{"formula": "cubic Mn", "sg": "I4̄3m", "xc": "DFT (r2SCAN)", "Mn 3d PDOS per atom integrated over occupied states": 5.6, "occupied Mn 3d band centre relative to E_F [eV]": -3.18}
{"formula": "Pr2Pt2In", "sg": "P4/mbm", "xc": "DFT (r2SCAN)", "average Bader volume per Pr atom [Å3]": 20.0, "average Bader volume per Pt atom [Å3]": 27.0, "average Bader volume per In atom [Å3]": 27.2}
{"formula": "hexagonal Nb₂CrFe₃", "sg": "P6₃/mmc", "xc": "DFT (r2SCAN)", "remark": "metallic, and in good metals electrons carry most of the heat", "Pugh ratio (K/G)": 2.02, "v_l [km/s]": 5.92, "v_t [km/s]": 3.23, "Debye-averaged speed of sound [km/s]": 3.61, "Debye temp. [K]": 449, "amorphous limit of the lattice thermal conductivity [W/m·K]": 1.2}
{"formula": "monoclinic SrMoSiO₅", "sg": "C2/c", "xc": "r2SCAN+U", "Pugh ratio (K/G)": 2.31, "v_l [km/s]": 6.63, "v_t [km/s]": 3.47, "Debye-averaged speed of sound [km/s]": 3.88, "Debye temp. [K]": 494, "amorphous limit of the lattice thermal conductivity [W/m·K]": 1.4}
{"formula": "CsLaNiBr6", "sg": "P312", "xc": "r2SCAN+U+rVV10", "m_n* parallel to the (001) plane [m₀]": 34, "electron effective mass m_e* along the c direction [m₀]": 27}
{"formula": "rhombohedral Ag₇VF₁₂", "sg": "R3̄", "xc": "DFT (r2SCAN)", "average net Bader charge per Ag atom [e]": 0.82, "average net Bader charge per V atom [e]": 2.51, "average net Bader charge per F atom [e]": -0.69}
{"formula": "Mg2Rh5B2As", "sg": "P4/mbm", "xc": "DFT (r2SCAN)", "magnitude of the B quadrupole coupling constant [MHz]": 0.313, "highest zero-field quadrupole resonance frequency of the B nuclei [MHz]": 0.179, "principal EFG component V_zz at the As site [×10²¹ V/m²]": 9.65, "EFG asymmetry (As)": 0.00, "magnitude of the As quadrupole coupling constant [MHz]": 72.6, "highest zero-field quadrupole resonance frequency of the As nuclei [MHz]": 36.3}
{"formula": "rhombohedral Li₄U₃NpS₈", "sg": "R3̄m", "xc": "DFT (r2SCAN)", "U 6d PDOS per atom integrated over occupied states": 2.2, "U 5f PDOS per atom integrated over occupied states": 3.0, "occupied U 5f band centre relative to E_F [eV]": -0.92, "Np 6d PDOS per atom integrated over occupied states": 2.1, "Np 5f PDOS per atom integrated over occupied states": 4.1, "occupied Np 5f band centre relative to E_F [eV]": -1.46}